Computed values

| crystal | space group | functional | theoretical band gap [eV] |
|---|---|---|---|
| O3 S3 Y4 | Pnc2, No. 30 | HSE06@PBE | 3.77 |